Relaxed structures from a DFT study of Mg substituting for Ti at the coincidence interface of C54 TiSi2(001) with Si-terminated 3C-SiC(111)

They can include metastable forms and reference structures, such as a clean host or a free molecule. Learned potentials proposed many of the starting structures, and made any amorphous part.

A slab (C28MgSi70Ti20, net moment 1 μB), relaxed in r2SCAN with the first 23 atoms held:
119
Lattice="7.1153 4.1324 0 -7.1577 4.1324 0 0 0 36.32" pbc="T T F"
Si 2.013 2.316 14.02
Si -1.06 2.913 13.993
Si 0.956 5.28 13.977
Si -2.12 5.855 14.02
Si -0.066 8.226 14.012
Si -4.133 3.515 14.056
Si 4.022 4.667 14.057
C -3.802 5.279 14.547
C 0.277 1.771 14.618
C -0.731 4.649 14.614
C -2.76 2.281 14.693
C 5.426 3.492 14.686
C 2.333 4.121 14.692
C 1.263 7.054 14.693
Ti -1.344 1.059 16.422
Si 0.933 2.021 16.514
Si -1.376 4.418 16.481
Ti 0.907 5.341 16.52
Si -3.173 2.805 16.6
Si 2.775 3.618 16.587
Si -6.112 3.726 16.58
Si -1.448 6.82 16.588
Ti -3.806 5.271 16.728
Mg -2.413 4.092 4.407
Si -1.078 2.923 6.376
Si -4.092 3.514 6.375
Si -2.092 5.834 6.374
Si 2.049 2.302 6.517
Si 4.026 4.724 6.517
Si 0.934 5.246 6.523
Si -0.062 8.222 6.83
C 0.313 1.728 7.057
C -2.757 2.328 7.134
C 5.394 3.503 7.055
C 2.332 4.092 7.092
C -0.736 4.674 7.134
C -3.779 5.271 7.134
C 1.299 7.04 7.059
Si 0.304 1.733 9.01
Si -2.754 2.329 8.989
Si 5.389 3.495 9.006
Si 2.331 4.09 8.994
Si -0.742 4.678 8.988
Si -3.783 5.267 8.99
Si 1.308 7.041 9.011
C -1.396 1.135 9.618
C 3.695 2.914 9.615
C 0.63 3.501 9.61
C -2.432 4.092 9.631
C -5.486 4.682 9.624
C 2.663 5.856 9.618
C -0.396 6.452 9.615
Si -1.397 1.135 11.507
Si 3.697 2.911 11.51
Si 0.625 3.491 11.499
Si -2.439 4.093 11.512
Si -5.484 4.683 11.518
Si 2.669 5.86 11.511
Si -0.406 6.46 11.502
C 1.988 2.336 12.12
C -1.082 2.905 12.115
C -4.131 3.481 12.145
C 0.963 5.271 12.116
C -2.09 5.871 12.123
C -0.07 8.229 12.129
C 4.029 4.674 12.151
Ti -0.23 3.202 18.56
Si -0.165 0.464 18.717
Si -2.612 1.71 18.678
Ti -4.899 3.178 18.685
Ti 4.454 3.221 18.677
Si 2.186 4.676 18.695
Si -0.288 5.942 18.739
Si 2.1 1.778 18.831
Si -2.562 4.637 18.832
Si -0.259 1.811 20.804
Ti -2.596 3.165 20.841
Si -0.193 4.582 20.811
Ti 2.152 3.234 20.86
Si -4.975 4.564 20.864
Si 4.586 4.586 20.859
Si 2.09 5.948 20.863
Si -2.64 5.975 20.866
Ti -0.245 7.332 20.864
Ti 0.969 1.136 22.975
Si -1.361 2.538 22.971
Si 3.373 2.53 22.986
Si -3.813 3.874 22.968
Si 0.912 3.87 22.993
Si 5.681 3.866 22.983
Ti -1.417 5.265 22.967
Ti 3.333 5.258 22.982
Si 0.989 6.665 22.994
Ti -1.404 1.125 25.095
Si -3.77 2.543 25.086
Si 1.019 2.538 25.112
Si -6.22 3.873 25.124
Si -1.449 3.857 25.098
Ti -3.787 5.264 25.098
Ti 0.982 5.265 25.145
Si -1.387 6.653 25.145
Si 3.337 3.878 25.153
Si -0.157 0.616 27.239
Si -2.528 2.033 27.172
Si -0.33 5.747 27.234
Si 2.115 1.784 27.258
Ti 4.532 3.13 27.324
Ti -5.007 3.184 27.289
Ti -0.206 3.169 27.325
Si -2.606 4.495 27.252
Si 2.124 4.488 27.272
Si 0.071 7.257 28.972
Si 3.337 5.587 29.099
Si -4.058 4.776 29.17
Si -1.28 1.97 29.402
Ti 2.59 3.158 29.393
Ti -1.625 5.454 29.456
Si 5.077 3.866 29.934
Si 0.164 3.768 29.961

A slab (C28MgSi70Ti20, net moment 1 μB), relaxed in r2SCAN with the first 23 atoms held:
119
Lattice="7.1153 4.1324 0 -7.1577 4.1324 0 0 0 36.32" pbc="T T F"
Si 2.013 2.316 14.02
Si -1.06 2.913 13.993
Si 0.956 5.28 13.977
Si -2.12 5.855 14.02
Si -0.066 8.226 14.012
Si -4.133 3.515 14.056
Si 4.022 4.667 14.057
C -3.802 5.279 14.547
C 0.277 1.771 14.618
C -0.731 4.649 14.614
C -2.76 2.281 14.693
C 5.426 3.492 14.686
C 2.333 4.121 14.692
C 1.263 7.054 14.693
Ti -1.344 1.059 16.422
Si 0.933 2.021 16.514
Si -1.376 4.418 16.481
Ti 0.907 5.341 16.52
Si -3.173 2.805 16.6
Si 2.775 3.618 16.587
Si -6.112 3.726 16.58
Si -1.448 6.82 16.588
Ti -3.806 5.271 16.728
Si 2.006 2.318 6.502
Si -1.057 2.916 6.505
Si -4.112 3.499 6.5
Si 4.035 4.677 6.502
Si 0.969 5.273 6.504
Si -2.089 5.854 6.5
Si -0.062 8.226 6.503
C 0.304 1.733 7.103
C -2.753 2.316 7.102
C 5.397 3.494 7.097
C 2.332 4.092 7.1
C -0.728 4.682 7.11
C -3.79 5.271 7.102
C 1.302 7.046 7.101
Si 0.304 1.729 9.001
Si -2.756 2.318 8.999
Si 5.394 3.498 8.995
Si 2.331 4.09 8.998
Si -0.733 4.682 9.003
Si -3.792 5.273 8.999
Si 1.302 7.044 9
C -1.395 1.134 9.616
C 3.695 2.912 9.617
C 0.629 3.503 9.615
C -2.433 4.091 9.619
C -5.487 4.682 9.621
C 2.664 5.857 9.62
C -0.396 6.454 9.614
Si -1.398 1.134 11.507
Si 3.695 2.909 11.511
Si 0.625 3.494 11.501
Si -2.439 4.093 11.512
Si -5.484 4.683 11.516
Si 2.671 5.859 11.512
Si -0.405 6.46 11.501
C 1.986 2.336 12.121
C -1.083 2.905 12.113
C -4.131 3.482 12.143
C 0.964 5.272 12.117
C -2.089 5.87 12.121
C -0.07 8.229 12.126
C 4.029 4.672 12.152
Ti -0.229 3.205 18.559
Si -0.167 0.47 18.716
Si -2.61 1.715 18.681
Ti -4.898 3.18 18.683
Ti 4.454 3.222 18.679
Si 2.185 4.676 18.694
Si -0.287 5.943 18.738
Si 2.101 1.78 18.828
Si -2.56 4.634 18.831
Si -0.265 1.817 20.803
Ti -2.602 3.17 20.85
Si -0.196 4.584 20.808
Ti 2.148 3.233 20.855
Si -4.971 4.569 20.864
Si 4.579 4.586 20.863
Si 2.086 5.948 20.86
Si -2.64 5.973 20.868
Ti -0.248 7.339 20.86
Ti 0.967 1.137 22.97
Si -1.369 2.545 22.978
Si 3.362 2.529 22.984
Si -3.818 3.874 22.983
Si 0.914 3.871 22.974
Si 5.684 3.871 22.98
Ti -1.42 5.264 22.972
Ti 3.33 5.271 22.991
Si 0.981 6.663 22.978
Ti -1.413 1.134 25.093
Si -3.771 2.548 25.122
Si 0.986 2.547 25.082
Si -6.209 3.854 25.108
Si -1.472 3.861 25.112
Si 3.317 3.87 25.112
Ti -3.793 5.274 25.111
Ti 0.938 5.269 25.105
Si -1.388 6.67 25.12
Si -0.127 0.594 27.189
Si -2.606 1.786 27.233
Si 2.127 1.825 27.22
Si 2.148 4.59 27.218
Ti -4.993 3.212 27.301
Ti -0.226 3.191 27.256
Ti 4.521 3.173 27.252
Si -2.594 4.611 27.315
Si -0.373 5.801 27.264
Si 0.052 7.406 29.057
Si -4.347 4.91 29.274
Si 2.221 5.789 29.316
Ti -2.546 3.077 29.379
Ti 2.147 3.239 29.37
Si 4.449 4.668 29.379
Si -0.174 1.838 29.482
Si -0.178 4.222 29.647
Mg -2.083 6.093 29.953

A slab (C28MgSi70Ti20, net moment 1 μB), relaxed in r2SCAN with the first 23 atoms held:
119
Lattice="7.1153 4.1324 0 -7.1577 4.1324 0 0 0 36.32" pbc="T T F"
Si 2.013 2.316 14.02
Si -1.06 2.913 13.993
Si 0.956 5.28 13.977
Si -2.12 5.855 14.02
Si -0.066 8.226 14.012
Si -4.133 3.515 14.056
Si 4.022 4.667 14.057
C -3.802 5.279 14.547
C 0.277 1.771 14.618
C -0.731 4.649 14.614
C -2.76 2.281 14.693
C 5.426 3.492 14.686
C 2.333 4.121 14.692
C 1.263 7.054 14.693
Ti -1.344 1.059 16.422
Si 0.933 2.021 16.514
Si -1.376 4.418 16.481
Ti 0.907 5.341 16.52
Si -3.173 2.805 16.6
Si 2.775 3.618 16.587
Si -6.112 3.726 16.58
Si -1.448 6.82 16.588
Ti -3.806 5.271 16.728
Si 2.005 2.318 6.503
Si -1.057 2.916 6.505
Si -4.112 3.499 6.5
Si 4.035 4.677 6.502
Si 0.968 5.273 6.504
Si -2.089 5.854 6.5
Si -0.063 8.226 6.503
C 0.304 1.733 7.104
C -2.753 2.316 7.103
C 5.397 3.494 7.098
C 2.332 4.092 7.1
C -0.728 4.682 7.111
C -3.79 5.271 7.102
C 1.301 7.046 7.101
Si 0.304 1.729 9.001
Si -2.756 2.318 8.999
Si 5.394 3.498 8.995
Si 2.331 4.09 8.998
Si -0.733 4.682 9.003
Si -3.792 5.273 8.999
Si 1.302 7.044 9
C -1.395 1.134 9.616
C 3.695 2.912 9.617
C 0.629 3.503 9.615
C -2.433 4.091 9.619
C -5.487 4.682 9.621
C 2.664 5.857 9.62
C -0.396 6.454 9.615
Si -1.398 1.134 11.507
Si 3.695 2.909 11.511
Si 0.625 3.494 11.501
Si -2.439 4.093 11.512
Si -5.484 4.683 11.516
Si 2.671 5.859 11.512
Si -0.405 6.46 11.501
C 1.986 2.336 12.121
C -1.083 2.905 12.113
C -4.131 3.482 12.143
C 0.964 5.272 12.117
C -2.089 5.87 12.121
C -0.07 8.229 12.126
C 4.029 4.672 12.152
Ti -0.229 3.203 18.561
Si -0.165 0.465 18.715
Si -2.613 1.71 18.679
Ti -4.899 3.177 18.683
Ti 4.455 3.221 18.678
Si 2.188 4.676 18.694
Si -0.287 5.941 18.739
Si 2.102 1.778 18.83
Si -2.562 4.633 18.832
Si -0.26 1.81 20.804
Ti -2.594 3.166 20.846
Si -0.193 4.584 20.811
Ti 2.148 3.234 20.858
Si -4.97 4.563 20.863
Si 4.586 4.585 20.859
Si 2.095 5.945 20.857
Si -2.637 5.972 20.867
Ti -0.244 7.334 20.861
Ti 0.972 1.137 22.972
Si -1.356 2.541 22.975
Si 3.369 2.529 22.978
Si -3.818 3.867 22.97
Si 0.917 3.869 22.989
Si 5.684 3.867 22.98
Ti -1.418 5.263 22.978
Ti 3.336 5.263 22.984
Si 0.99 6.654 22.978
Ti -1.406 1.13 25.097
Si -3.764 2.529 25.112
Si 0.993 2.531 25.11
Si -6.201 3.847 25.084
Si -1.473 3.862 25.125
Si 3.344 3.873 25.118
Ti -3.786 5.267 25.094
Ti 0.936 5.27 25.132
Si -1.407 6.656 25.145
Si -0.114 0.572 27.164
Si 2.127 1.753 27.214
Si -2.578 1.936 27.189
Si 2.062 4.427 27.183
Ti -4.992 3.157 27.271
Ti -0.235 3.19 27.32
Ti 4.511 3.189 27.305
Si -2.618 4.542 27.288
Si -0.343 5.836 27.274
Si 2.965 5.493 29.041
Si 0.149 7.403 29.052
Si -4.157 4.766 29.209
Si 0.105 1.648 29.436
Ti 2.348 3.079 29.399
Ti -1.776 5.767 29.451
Si 0.176 4.212 29.81
Si 4.917 4.176 29.831
Mg -2.207 2.925 29.873

A slab (C28MgSi70Ti20, net moment 1 μB), relaxed in r2SCAN with the first 23 atoms held:
119
Lattice="7.1153 4.1324 0 -7.1577 4.1324 0 0 0 36.32" pbc="T T F"
Si 2.013 2.316 14.02
Si -1.06 2.913 13.993
Si 0.956 5.28 13.977
Si -2.12 5.855 14.02
Si -0.066 8.226 14.012
Si -4.133 3.515 14.056
Si 4.022 4.667 14.057
C -3.802 5.279 14.547
C 0.277 1.771 14.618
C -0.731 4.649 14.614
C -2.76 2.281 14.693
C 5.426 3.492 14.686
C 2.333 4.121 14.692
C 1.263 7.054 14.693
Ti -1.344 1.059 16.422
Si 0.933 2.021 16.514
Si -1.376 4.418 16.481
Ti 0.907 5.341 16.52
Si -3.173 2.805 16.6
Si 2.775 3.618 16.587
Si -6.112 3.726 16.58
Si -1.448 6.82 16.588
Ti -3.806 5.271 16.728
Mg 1.3 7.041 4.484
Si -4.161 3.506 6.393
Si 0.998 5.308 6.395
Si -0.044 8.181 6.394
Si 2.023 2.33 6.502
Si 4.033 4.662 6.503
Si -2.104 5.869 6.503
Si -1.054 2.909 6.835
C 0.306 1.726 7.069
C -2.754 2.322 7.069
C 5.402 3.497 7.094
C 2.332 4.098 7.097
C -0.724 4.679 7.068
C -3.793 5.269 7.096
C 1.303 7.042 7.177
Si 0.311 1.718 9.013
Si -2.766 2.32 9.011
Si 5.393 3.496 8.983
Si 2.335 4.091 8.987
Si -0.727 4.691 9.01
Si -3.794 5.275 8.986
Si 1.302 7.042 8.997
C -1.395 1.133 9.614
C 3.696 2.912 9.615
C 0.631 3.503 9.611
C -2.433 4.094 9.616
C -5.484 4.684 9.627
C 2.666 5.854 9.626
C -0.4 6.453 9.618
Si -1.397 1.133 11.507
Si 3.695 2.909 11.507
Si 0.627 3.496 11.5
Si -2.44 4.095 11.512
Si -5.484 4.688 11.518
Si 2.675 5.857 11.513
Si -0.408 6.458 11.502
C 1.987 2.338 12.124
C -1.083 2.905 12.111
C -4.131 3.483 12.143
C 0.965 5.273 12.117
C -2.091 5.869 12.124
C -0.069 8.229 12.125
C 4.031 4.671 12.155
Ti -0.229 3.204 18.561
Si -0.165 0.465 18.715
Si -2.612 1.71 18.679
Ti -4.898 3.179 18.684
Ti 4.455 3.221 18.678
Si 2.187 4.676 18.694
Si -0.287 5.942 18.738
Si 2.102 1.779 18.831
Si -2.561 4.636 18.832
Si -0.258 1.811 20.803
Ti -2.596 3.165 20.843
Si -0.195 4.585 20.81
Ti 2.151 3.236 20.858
Si -4.968 4.564 20.864
Si 4.588 4.584 20.861
Si 2.094 5.946 20.858
Si -2.639 5.974 20.868
Ti -0.243 7.333 20.862
Ti 0.973 1.139 22.968
Si -1.357 2.542 22.97
Si 3.371 2.535 22.985
Si -3.816 3.864 22.975
Si 0.914 3.877 22.989
Si 5.689 3.865 22.984
Ti -1.419 5.268 22.974
Ti 3.338 5.264 22.984
Si 0.991 6.655 22.982
Ti -1.406 1.127 25.093
Si -3.744 2.526 25.124
Si 1 2.541 25.094
Si -6.196 3.849 25.083
Si -1.463 3.866 25.108
Si 3.333 3.882 25.141
Ti -3.789 5.265 25.095
Ti 0.951 5.273 25.148
Si -1.401 6.651 25.155
Si -0.091 0.608 27.164
Si 2.112 1.766 27.231
Si -2.5 1.969 27.234
Si 2.056 4.434 27.227
Ti -4.974 3.154 27.288
Ti -0.237 3.186 27.312
Ti 4.505 3.15 27.317
Si -2.601 4.513 27.271
Si -0.33 5.824 27.285
Si 3.091 5.528 29.02
Si 0.032 7.479 29.055
Si -4.105 4.782 29.169
Si -0.653 1.658 29.409
Ti 2.417 3.12 29.398
Ti -1.707 5.646 29.447
Si 0.085 3.875 29.915
Si 4.85 4.039 29.914

A slab (C28MgSi70Ti20, net moment 1 μB), relaxed in r2SCAN with the first 23 atoms held:
119
Lattice="7.1153 4.1324 0 -7.1577 4.1324 0 0 0 36.32" pbc="T T F"
Si 2.013 2.316 14.02
Si -1.06 2.913 13.993
Si 0.956 5.28 13.977
Si -2.12 5.855 14.02
Si -0.066 8.226 14.012
Si -4.133 3.515 14.056
Si 4.022 4.667 14.057
C -3.802 5.279 14.547
C 0.277 1.771 14.618
C -0.731 4.649 14.614
C -2.76 2.281 14.693
C 5.426 3.492 14.686
C 2.333 4.121 14.692
C 1.263 7.054 14.693
Ti -1.344 1.059 16.422
Si 0.933 2.021 16.514
Si -1.376 4.418 16.481
Ti 0.907 5.341 16.52
Si -3.173 2.805 16.6
Si 2.775 3.618 16.587
Si -6.112 3.726 16.58
Si -1.448 6.82 16.588
Ti -3.806 5.271 16.728
Mg -2.414 4.092 4.407
Si -1.078 2.924 6.375
Si -4.092 3.513 6.375
Si -2.093 5.834 6.373
Si 2.049 2.302 6.517
Si 4.026 4.724 6.517
Si 0.933 5.246 6.523
Si -0.062 8.222 6.83
C 0.313 1.728 7.057
C -2.757 2.328 7.134
C 5.394 3.503 7.054
C 2.332 4.092 7.092
C -0.736 4.674 7.134
C -3.779 5.271 7.134
C 1.299 7.04 7.059
Si 0.304 1.733 9.01
Si -2.755 2.329 8.989
Si 5.389 3.495 9.006
Si 2.331 4.09 8.993
Si -0.742 4.678 8.988
Si -3.784 5.267 8.99
Si 1.308 7.041 9.011
C -1.396 1.135 9.618
C 3.695 2.914 9.615
C 0.63 3.501 9.61
C -2.432 4.092 9.63
C -5.486 4.682 9.624
C 2.663 5.856 9.618
C -0.396 6.452 9.615
Si -1.397 1.135 11.507
Si 3.697 2.911 11.51
Si 0.625 3.491 11.499
Si -2.439 4.093 11.512
Si -5.484 4.683 11.518
Si 2.669 5.86 11.511
Si -0.406 6.46 11.501
C 1.988 2.336 12.12
C -1.082 2.905 12.115
C -4.131 3.481 12.145
C 0.963 5.271 12.116
C -2.09 5.871 12.123
C -0.07 8.229 12.128
C 4.029 4.674 12.151
Ti -0.23 3.203 18.562
Si -0.166 0.464 18.715
Si -2.612 1.708 18.679
Ti -4.899 3.178 18.684
Ti 4.455 3.22 18.678
Si 2.187 4.674 18.694
Si -0.288 5.941 18.738
Si 2.101 1.778 18.831
Si -2.562 4.635 18.833
Si -0.259 1.81 20.803
Ti -2.596 3.163 20.843
Si -0.196 4.584 20.81
Ti 2.151 3.234 20.859
Si -4.968 4.563 20.865
Si 4.587 4.583 20.861
Si 2.094 5.944 20.858
Si -2.64 5.973 20.868
Ti -0.244 7.332 20.862
Ti 0.972 1.136 22.969
Si -1.358 2.539 22.971
Si 3.37 2.531 22.985
Si -3.817 3.861 22.975
Si 0.914 3.874 22.989
Si 5.689 3.862 22.983
Ti -1.42 5.264 22.974
Ti 3.338 5.26 22.984
Si 0.991 6.652 22.983
Ti -1.406 1.123 25.092
Si -3.745 2.522 25.124
Si 0.999 2.537 25.095
Si -6.196 3.846 25.082
Si -1.464 3.864 25.109
Si 3.332 3.878 25.14
Ti -3.79 5.262 25.095
Ti 0.95 5.27 25.149
Si -1.402 6.647 25.155
Si -0.091 0.606 27.163
Si 2.113 1.763 27.231
Si -2.5 1.965 27.233
Si 2.056 4.431 27.227
Ti 4.505 3.148 27.316
Ti -4.973 3.151 27.287
Ti -0.236 3.184 27.311
Si -2.601 4.511 27.272
Si -0.33 5.823 27.285
Si 3.089 5.527 29.02
Si 0.04 7.477 29.057
Si -4.11 4.778 29.169
Si -0.632 1.655 29.413
Ti 2.416 3.116 29.4
Ti -1.711 5.652 29.445
Si 0.088 3.885 29.906
Si 4.855 4.046 29.908

A slab (C28MgSi70Ti20, net moment 7 μB), relaxed in r2SCAN with the first 23 atoms held:
119
Lattice="7.1153 4.1324 0 -7.1577 4.1324 0 0 0 36.32" pbc="T T F"
Si 2.013 2.316 14.02
Si -1.06 2.913 13.993
Si 0.956 5.28 13.977
Si -2.12 5.855 14.02
Si -0.066 8.226 14.012
Si -4.133 3.515 14.056
Si 4.022 4.667 14.057
C -3.802 5.279 14.547
C 0.277 1.771 14.618
C -0.731 4.649 14.614
C -2.76 2.281 14.693
C 5.426 3.492 14.686
C 2.333 4.121 14.692
C 1.263 7.054 14.693
Ti -1.344 1.059 16.422
Si 0.933 2.021 16.514
Si -1.376 4.418 16.481
Ti 0.907 5.341 16.52
Si -3.173 2.805 16.6
Si 2.775 3.618 16.587
Si -6.112 3.726 16.58
Si -1.448 6.82 16.588
Ti -3.806 5.271 16.728
Si 2.005 2.319 6.498
Si -1.055 2.909 6.499
Si -4.116 3.5 6.498
Si 4.033 4.681 6.498
Si 0.972 5.271 6.499
Si -2.091 5.861 6.495
Si -0.061 8.222 6.5
C 0.308 1.728 7.106
C -2.754 2.319 7.104
C 5.396 3.499 7.101
C 2.334 4.09 7.103
C -0.729 4.681 7.102
C -3.789 5.272 7.103
C 1.302 7.042 7.105
Si 0.305 1.727 9.002
Si -2.756 2.319 9
Si 5.393 3.499 8.996
Si 2.332 4.089 8.999
Si -0.733 4.682 8.998
Si -3.791 5.273 8.999
Si 1.302 7.042 9.002
C -1.395 1.136 9.617
C 3.696 2.912 9.618
C 0.629 3.503 9.613
C -2.432 4.092 9.618
C -5.486 4.681 9.623
C 2.664 5.856 9.621
C -0.397 6.454 9.614
Si -1.398 1.135 11.507
Si 3.695 2.909 11.511
Si 0.625 3.495 11.5
Si -2.438 4.093 11.511
Si -5.484 4.683 11.517
Si 2.671 5.859 11.512
Si -0.405 6.46 11.5
C 1.986 2.336 12.121
C -1.083 2.905 12.113
C -4.13 3.482 12.143
C 0.964 5.272 12.117
C -2.089 5.87 12.121
C -0.07 8.229 12.125
C 4.029 4.672 12.152
Ti -0.23 3.203 18.559
Si -0.168 0.468 18.716
Si -2.611 1.713 18.68
Ti -4.899 3.178 18.683
Ti 4.453 3.22 18.679
Si 2.184 4.674 18.694
Si -0.288 5.941 18.738
Si 2.1 1.778 18.828
Si -2.561 4.631 18.831
Si -0.263 1.814 20.802
Ti -2.6 3.167 20.849
Si -0.195 4.581 20.807
Ti 2.15 3.23 20.855
Si -4.969 4.566 20.863
Si 4.58 4.583 20.863
Si 2.088 5.945 20.86
Si -2.638 5.97 20.867
Ti -0.246 7.336 20.86
Ti 0.968 1.133 22.97
Si -1.368 2.541 22.977
Si 3.363 2.525 22.983
Si -3.817 3.87 22.983
Si 0.915 3.867 22.974
Si 5.685 3.866 22.979
Ti -1.419 5.26 22.972
Ti 3.331 5.266 22.991
Si 0.981 6.659 22.977
Ti -1.411 1.129 25.092
Si -3.768 2.544 25.121
Si 0.989 2.543 25.083
Si -6.206 3.849 25.107
Si -1.469 3.856 25.112
Si 3.319 3.865 25.112
Ti -3.79 5.27 25.11
Ti 0.941 5.264 25.105
Si -1.385 6.665 25.12
Si -0.124 0.589 27.187
Si -2.604 1.78 27.232
Si 2.129 1.819 27.22
Si 2.15 4.585 27.218
Ti -4.991 3.207 27.3
Ti -0.223 3.185 27.257
Ti 4.523 3.168 27.251
Si -2.592 4.606 27.313
Si -0.371 5.795 27.264
Si 0.053 7.405 29.055
Si -4.347 4.904 29.275
Si 2.224 5.784 29.315
Ti -2.546 3.071 29.377
Ti 2.147 3.235 29.37
Si 4.454 4.662 29.378
Si -0.173 1.828 29.483
Si -0.178 4.208 29.654
Mg -2.079 6.085 29.95
